Computed values

When a-Ba₀.₈Be₀.₂O in contact with GaN is calculated with dielectric-dependent PBE0 (remark: a learned potential made the glass), the calculated E_g (insulator) is 4.006 eV. When a-Mg₀.₉Nb₀.₁O₁.₁₅ in contact with 4H-SiC is calculated with dielectric-dependent PBE0 (remark: a learned potential made the glass), the calculated E_g (insulator) is 5.754 eV. When a-Ba₀.₆Ta₀.₄O₁.₆ in contact with MoSe₂ monolayer is calculated with dielectric-dependent PBE0 (remark: a learned potential made the glass; this method failed its lab check), the calculated E_g (insulator) is 5.909 eV. We ran dielectric-dependent PBE0 on amorphous Ta0.6Ge0.4O2.3 on Ge7Sn (remark: a learned potential made the glass; this method failed its lab check) and found that its calculated E_g (insulator) is 6.258 eV. We ran dielectric-dependent PBE0 on a-Nb₀.₆P₀.₄O₂.₅ in contact with GaN (remark: a learned potential made the glass) and found that its calculated E_g (insulator) is 5.762 eV. We ran dielectric-dependent PBE0 on amorphous Dy2Sr2O5 on GaN (remark: a learned potential made the glass; 4f levels left out) and found that its calculated E_g (insulator) is 4.893 eV. When amorphous Y0.8Al0.2O1.5 on SiGe is calculated with dielectric-dependent PBE0 (remark: a learned potential made the glass; this method failed its lab check), the calculated E_g (insulator) is 6.095 eV. When amorphous Ta2O5 on InGaP2 is calculated with dielectric-dependent PBE0 (remark: a learned potential made the glass; this method failed its lab check), the calculated E_g (insulator) is 5.679 eV. We ran dielectric-dependent PBE0 on a-Y₂O₃ in contact with InGaP₂ (remark: a learned potential made the glass; this method failed its lab check) and found that its calculated E_g (insulator) is 5.464 eV. We ran dielectric-dependent PBE0 on a-Sc₀.₇Mg₀.₃O₁.₃₅ in contact with WS₂ monolayer (remark: a learned potential made the glass; this method failed its lab check) and found that its calculated E_g (insulator) is 5.845 eV. When a-Ti₀.₉Si₀.₁O₂ in contact with WSe₂ monolayer is calculated with dielectric-dependent PBE0 (remark: a learned potential made the glass; this method failed its lab check), the calculated E_g (insulator) is 5.001 eV. When a-Dy₀.₈Al₀.₂O₁.₅ in contact with MoS₂ monolayer is calculated with dielectric-dependent PBE0 (remark: a learned potential made the glass; this method failed its lab check; 4f levels left out), the calculated E_g (insulator) is 5.733 eV. When a-Dy₀.₈Al₀.₂O₁.₀₉N₀.₂₇ in contact with InGaAs₂ is calculated with dielectric-dependent PBE0 (remark: a learned potential made the glass; this method failed its lab check; 4f levels left out), the calculated E_g (insulator) is 4.056 eV. We ran dielectric-dependent PBE0 on amorphous Hf0.9Zn0.1O1.63N0.18 on GaN (remark: a learned potential made the glass) and found that its calculated E_g (insulator) is 5.116 eV. When a-Si₀.₈Be₀.₂O₁.₈ in contact with GaAs is calculated with dielectric-dependent PBE0 (remark: a learned potential made the glass; this method failed its lab check), the calculated E_g (insulator) is 9.293 eV. When a-Al₀.₈Mg₀.₂O₁.₄ in contact with MoSe₂ monolayer is calculated with dielectric-dependent PBE0 (remark: a learned potential made the glass; this method failed its lab check), the calculated E_g (insulator) is 6.983 eV. We ran dielectric-dependent PBE0 on a-Al₀.₆Ti₀.₄O₁.₇ in contact with Si (remark: a learned potential made the glass; this method failed its lab check) and found that its calculated E_g (insulator) is 5.855 eV. We ran dielectric-dependent PBE0 on amorphous Sc0.6Al0.4O1.5 on Si (remark: a learned potential made the glass; this method failed its lab check) and found that its calculated E_g (insulator) is 6.452 eV. We ran dielectric-dependent PBE0 on a-Si₀.₆Hf₀.₄O₂ in contact with 3C-SiC (remark: a learned potential made the glass; this method failed its lab check) and found that its calculated E_g (insulator) is 7.980 eV. We ran dielectric-dependent PBE0 on a-Ga₀.₉Ta₀.₁O₁.₆ in contact with Ge (remark: a learned potential made the glass; this method failed its lab check) and found that its calculated E_g (insulator) is 4.998 eV. We ran dielectric-dependent PBE0 on a-Ta₀.₉Sm₀.₁O₂.₄ in contact with WS₂ monolayer (remark: a learned potential made the glass; this method failed its lab check; 4f levels left out) and found that its calculated E_g (insulator) is 5.673 eV. We ran dielectric-dependent PBE0 on a-Hf₀.₉Zn₀.₁O₁.₃₈N₀.₃₅ in contact with GaN (remark: a learned potential made the glass) and found that its calculated E_g (insulator) is 4.707 eV. We ran dielectric-dependent PBE0 on a-Sn₀.₆Ta₀.₄O₂.₂ in contact with GaN (remark: a learned potential made the glass) and found that its calculated E_g (insulator) is 4.433 eV. When a-Ca₂La₂O₅ in contact with Si is calculated with dielectric-dependent PBE0 (remark: a learned potential made the glass; this method failed its lab check), the calculated E_g (insulator) is 5.055 eV.